DFT results

According to LC-ωPBE-D3(BJ)/SMD//B3LYP-D4, hydrolysis of the Si–Ge bond in the SiGe cluster model Si(GeH$_3$)(OH)$_2$-GeH$_3$ by H2O in aqueous solution (microsolvated by 6 additional waters, in pure water, associative channel) (remark: this method missed its lab check; ωB97M-V's barriers for Ge and SiGe are far above those from measured etch rates) has a ΔG‡(25 °C, largest rise from reactants or any earlier minimum) of 84.2 kJ mol⁻¹ and a log10 of the Eyring rate constant per bond (s⁻¹) in pure water at 25 °C of -2.0.
According to DFT-r2SCAN, antisite N on the O sublattice in sinoite (Si$_2$N$_2$O) (total magnetic moment 2 μB for q = +1 and 1 μB for q = 0, metastable configuration at q = 0) (remark: one charge would lose its carrier to a band; such energies were too low in their lab check) has an E$_{em}$ for electron capture at q = +1 (vertical, if radiative) of 5.08 eV and an E$_{abs}$ for hole photoemission to the valence band from q = +1 (vertical) of 0.55 eV.
At the LAK on r²SCAN geometries level, a Ga atom (bonded to 4 O; 2.89 Å from the defect) at interstitial H (charge -1; as a hydroxyl; nearest metals In at 2.5 Å, Ga at 2.7 Å, In at 2.8 Å, In at 2.8 Å and Ga at 2.9 Å) in In-Ga-O in the amorphous phase (In:Ga at. ratio 2:1) (remark: such values missed their lab check; a learned potential made the glass; it may ionize in a larger cell; metals trap two of the electrons, and in HSE06 such forms are almost never as stable as charge +1; includes a lasting rearrangement of the glass) shows a ⁷¹Ga C_Q of -16.4 MHz.
At the DFT-r2SCAN level, zinc blende GaN with P on 4.17% of the anion sites (stress-free, Ga48P2N46 cell) (remark: not checked against measurements) shows a ΔE relative to wurtzite of 12.8 meV per formula unit.